HSE06 run on rhombohedral GdCuO2 (R-3m) finished: wavenumber of the strongest Raman band above 50 cm⁻¹ at the HSE06 level = 356 cm^-1, absolute Raman efficiency of the dominant line above 50 cm⁻¹ at the HSE06 level = 93.6 10⁻⁹ per cm and steradian, HSE06 Raman efficiency summed over all non-longitudinal modes above 50 cm⁻¹ = 101.1 10⁻⁹ per cm and steradian, integrated intensity of the strongest Raman mode normalized to the total spectral area, calculated with HSE06 = 93 %, frequency of the highest optical mode at Γ calculated with the HSE06 hybrid functional, neglecting LO–TO splitting = 665 cm^-1